DFT results

FeYF6, sheet by DFT (PBEsol) -> IP 7.95 eV